At the DFT-PBEsol level, a neutral interstitial hydrogen atom (H_{i}) in Ti2NiAl (#123) (32 atoms/cell) shows a DOS within ~0.4 eV of EF of 1.010 states/eV per atom. At the DFT-r2SCAN level, a zinc atom occupying a gallium lattice site (ZnGa) (9-fold site) in MnGa5 (#140) (site fraction 1/20) shows a DOS within ~0.4 eV of EF of 0.446 states/eV per atom, a spin polarisation in the vicinity of the Fermi level of -42.91 %, a total spin moment ms of the cell of 11.41 μB and a maximum local spin moment of 2.969 μB. According to BEEF-vdW, ZrNbTi6Si8 (#10) has a DOS within ~0.4 eV of EF of 0.614 states/eV per atom. At the DFT-PBEsol level, LaPdPb (#157) shows a DOS within ~0.4 eV of EF of 0.426 states/eV per atom. At the optB86b-vdW level, the neutral silicon vacancy (VSi) in CaRhSiN (#129) (32 atoms/cell) shows a DOS within ~0.4 eV of EF of 0.237 states/eV per atom. At the DFT-PBEsol level, a neutral Ni vacancy (next to 4 Cu and 8 Ni) in Ni3Cu (C2/m) (36-atom cell) shows a DOS within ~0.4 eV of EF of 1.357 states/eV per atom, a spin polarisation in the vicinity of the Fermi level of -51.68 % and a maximum local spin moment of 0.563 μB. At the r²SCAN+SOC level, TiIr (010) (#63) (12.2 Å thick film) shows a DOS within ~0.4 eV of EF of 0.869 states/eV per atom. At the optB88-vdW level, Sr2Ir3PtGa4 (#115) shows a DOS within ~0.4 eV of EF of 0.380 states/eV per atom. At the r²SCAN+SOC level, BaAg6In6 (#12) shows a DOS within ~0.4 eV of EF of 0.301 states/eV per atom. According to r²SCAN+SOC, HfRuGa5 (#123) has a DOS within ~0.4 eV of EF of 0.336 states/eV per atom. Measurements on Fe5Si3 (P63/mcm) find an ordered moment of 1.05 μB (D8_8 (Mn5Si3 type), for Fe, 0 K, 4d site). At the DFT-r2SCAN level, η-Fe5Si3 shows a DOS within ~0.4 eV of EF of 0.701 states/eV per atom, a spin polarisation in the vicinity of the Fermi level of -60.85 % and a maximum local spin moment of 2.317 μB. At the DFT-r2SCAN level, Nb4NiPt3 (#42) shows a DOS within ~0.4 eV of EF of 0.854 states/eV per atom and a mixing energy relative to NbPt and NbNi in the Pmma structure of 12.62 meV/atom. According to DFT-PBEsol, Ti3IrRhIn3 (#174) has a DOS within ~0.4 eV of EF of 0.615 states/eV per atom. At the DFT (LDA) level, a cadmium atom occupying a zinc lattice site (CdZn) (12-fold site) in Mg7YZn5 (#5) (site fraction 1/10) shows a DOS within ~0.4 eV of EF of 0.337 states/eV per atom. At the DFT-r2SCAN level, a neutral tellurium-on-zirconium antisite (TeZr) in Zr2N2Te (#164) (30 atoms/cell) shows a DOS within ~0.4 eV of EF of 0.096 states/eV per atom. According to M06-SX, Nb3S4 (#176) has a DOS within ~0.4 eV of EF of 0.233 states/eV per atom. At the vdW-DF-C09 level, a neutral Zn vacancy (14-fold site) in MgCu3Zn9 (P-1) (26-atom cell) shows a DOS within ~0.4 eV of EF of 0.217 states/eV per atom. At the DFT-r2SCAN level, MgCo3O6 (#12) shows a DOS within ~0.4 eV of EF of 0.487 states/eV per atom, a spin polarisation in the vicinity of the Fermi level of -62.54 % and a maximum local spin moment of 0.269 μB. At the DFT-PBEsol level, a copper atom occupying a nickel lattice site (CuNi) in L12 MnNi3 (site fraction 1/24) shows a DOS within ~0.4 eV of EF of 1.126 states/eV per atom, a spin polarisation in the vicinity of the Fermi level of 17.67 %, a total spin moment ms of the cell of 36.34 μB and a maximum local spin moment of 3.093 μB. According to DFT-r2SCAN, Rh2NiSn (#225) has a DOS within ~0.4 eV of EF of 0.922 states/eV per atom and a maximum local spin moment of 0.906 μB. At the HISS level, a neutral nickel-on-gallium antisite (NiGa) in Sc2NiGa (#123) (32 atoms/cell) shows a DOS within ~0.4 eV of EF of 0.433 states/eV per atom. At the DFT-PBEsol level, Ti2WC2 (#160) shows a DOS within ~0.4 eV of EF of 0.364 states/eV per atom, a Hill-averaged shear modulus GH of 142.8 GPa, a Young's modulus (Voigt–Reuss–Hill average) of 360.5 GPa, an elastic modulus C11 of 453.0 GPa, an elastic modulus C12 of 151.2 GPa and an elastic modulus C13 of 148.0 GPa. At the rVV10 level, a carbon atom occupying a phosphorus lattice site (CP) in Zr5P2S4 (#166) (site fraction 1/6) shows a DOS within ~0.4 eV of EF of 0.395 states/eV per atom. At the MS0 level, the neutral silicon vacancy (VSi) in PtGaSi (#129) (24 atoms/cell) shows a DOS within ~0.4 eV of EF of 0.384 states/eV per atom.